First-principles data

Task: estimate the r²SCAN result for Sb-121 Mossbauer data on AuO$_{6}$SbTe [#163].
Answer: Sb Mössbauer isomer shift with respect to InSb 7.12 mm/s, quadrupolar coupling constant at the Sb nucleus -2.80 mm/s, V$_{zz}$(Sb) 6.40 ×10²¹ V/m² and η$_{Q}$(Sb) 0.00

Q: What does r²SCAN give for GeSn$_{2}$Sr$_{6}$ [#189]?
A: The solar absorptance α$_{s}$ (opaque) is 55 %, the luminous transmittance of a 10 nm thick film is 27 %, the hyperbolic spectral bandwidth Δ(ħω) is 0.00 eV and the ⟨ε$_{2}$^inter⟩ (800–2500 nm) is 6.0.

Q: What does r²SCAN give for Ag$_{5}$O$_{4}$PTe [#129]?
A: The V$_{zz}$(P) is 0.154 ×10²¹ V/m², the η$_{Q}$(P) is 0.00, the V$_{zz}$(O) is 7.52 ×10²¹ V/m², the η$_{Q}$(O) is 0.12, the magnitude of the O quadrupole coupling constant is 4.66 MHz and the highest nuclear quadrupole resonance frequency of oxygen is 1.39 MHz.

Task: estimate the r²SCAN result for AsIrS [#29].
Answer: average Bader volume per Ir atom 17.1 Å3, average Bader volume per As atom 15.5 Å3 and average Bader volume per S atom 16.5 Å3

Task: estimate the r2SCAN+U result for Tl2Mn(SeO4)2·6H2O [P21/c].
Answer: n-type DOS effective mass 1.2 m₀, effective density of states at the conduction band edge at 300 K 3.4e+19 cm⁻³, spacing of the two lowest conduction bands in the spin channel of the CBM 0.00 eV, energy separation to the opposite-spin conduction band minimum 0.00 eV, m$_{dh}$* 12 m₀ and effective density of states in the valence band at 300 K 1e+21 cm⁻³

Task: estimate the r2SCAN+rVV10 result for RbS$_{3}$YZn [#63].
Answer: electron effective mass along the a axis 0.33 m₀, electron m* (∥ c) 1.4 m₀ and electron effective mass along b 1.6 m₀

Task: estimate the r²SCAN result for Rh5PdAl6 [Immm].
Answer: average Bader charge of Rh -2.13 e, average Bader charge of Pd -1.67 e and average Bader charge of Al 2.05 e

Task: estimate the r²SCAN result for CuRhSnTi [#216].
Answer: formation energy from the elements -0.5 eV/atom

Task: estimate the r²SCAN result for Ho$_{2}$Ni$_{2}$Sn [#127].
Answer: density of states at the Fermi level with spin-orbit coupling 0.55 per eV per atom

Task: estimate the r²SCAN result for InSr [#43].
Answer: density of states at the Fermi level 0.16 per eV per atom

Task: estimate the r²SCAN result for GdWO4Br [P-1].
Answer: occupation n_5d per Gd atom 1.1, DOS-weighted average of E − E$_{VBM}$ over occupied Gd 5d states -3.83 eV, occupation n_4f per Gd atom 7.1, DOS-weighted average of E − E$_{VBM}$ over occupied Gd 4f states -3.85 eV, occupation n_5d per W atom 3.1 and DOS-weighted average of E − E$_{VBM}$ over occupied W 5d states -5.26 eV

Task: estimate the r²SCAN result for Cs2Mg3ScF12 [R-3m].
Answer: V$_{zz}$(Cs) -0.27 ×10²¹ V/m², η$_{Q}$(Cs) 0.00, magnitude of the Cs quadrupole coupling constant 0.023 MHz, highest nuclear quadrupole resonance frequency of cesium 0.005 MHz, V$_{zz}$(Mg) 0.45 ×10²¹ V/m² and η$_{Q}$(Mg) 0.39